| formula | symmetry | system | method | remark | result | measured |
|---|---|---|---|---|---|---|
| self-trapped holes (a peroxide at charge +2) in amorphous In-Ga-Zn oxide (In:Ga:Zn = 5:1:3) | - | charge +2, as a peroxide ion, with O bonded to Zn at 1.99 Å, In at 2.27 Å, In at 2.31 Å, and O bonded to Zn at 1.95 Å, In at 2.17 Å | r2SCAN | a learned potential made the glass; the holes would rather be in the valence band | internuclear separation of the bonded O–O pair 1.527 Å; largest harmonic vibrational wavenumber with only the defect atoms free to move 826 cm-1; mean Bader charge on those oxygen atoms -0.72 e | - |
| bare Ru(0001) | - | ordered monolayer of the sulfonic acid C18H38O3S (R-SO3H → RSO3* + ½ H2, R = octadecyl), 4.54 molecules per nm², 2 per cell | r2SCAN+rVV10 on rev-vdW-DF2 geometries | this kind of calculation missed its lab check; such changes were mostly too negative | overlayer-induced change in work function ΔW -2.99 eV | - |
| AlH₃ | R3̄c | - | rev-vdW-DF2 | not checked against measurements | ΔHf -0.06 eV per atom | formation enthalpy -11.4 kJ/mol, or -0.0295 eV/atom |
| amorphous In-Ga-Zn oxide (In:Ga:Zn = 1:3:2) | - | O atom (bonded to 1 Ga and 2 Zn; 3.02 Å from the defect) at interstitial H (charge +1; as a hydroxyl; nearest metals Ga at 2.3 Å, Zn at 2.7 Å, In at 2.7 Å, Ga at 2.9 Å and In at 2.9 Å) | r2SCAN | such values missed their lab check; a learned potential made the glass; the sign means little, as η is near 1 | C_Q (e²qQ/h) of ¹⁷O -4.40 MHz; EFG asymmetry parameter η 0.98 | - |
| elementary step AlH₃Br* + * → AlH₂Br* + H* on Al₃Ta(110) with Al termination | - | - | harmonic transition-state theory on rev-vdW-DF2 | this method missed its lab check on barriers | log10(k1/s⁻¹), forward step, T = 200 °C 10.9; log10(k1/s⁻¹), forward step, T = 300 °C 11.4; log10(k1/s⁻¹), forward step, T = 400 °C 11.7; log10 kb (s⁻¹ per site, unit coverages) at 300 °C 12.5 | - |
| W(110) with 0.9 Cl per nm² on its terrace | - | etch step *WOCl3 + *Cl → WOCl4(g) (the W is an adatom, and takes Cl from the terrace), 1.13 nm² cell | RPBE//r2SCAN+rVV10 | not checked against measurements | reaction energy including product desorption 3.49 eV; reaction energy to the most stable adsorbed product state found 1.38 eV; energy cost of releasing the gaseous product from its lowest adsorbed form found 2.12 eV | - |
| beta-Ga2O3 | C2/m | C on O's site, on the O site with 3 Ga neighbours at a mean 1.91 Å, net spin 0 μB at charge +2 and 1 μB at charge +1, in a metastable form at charge +1 | DD-r2SCAN | one charge is never the lowest (negative U); such values missed their lab check | emission FWHM at 0 K for electron capture in charge state +2 0.56 eV | - |
| SiCl₃OH* → SiCl₂OH* + Cl* on the Si-terminated tetragonal WSi₂(112) surface | - | - | RPBE//rev-vdW-DF2 | the reactant is unbound in this method, so this means little | ETS − EIS, with the adsorbed reactant as initial state 0.79 eV | - |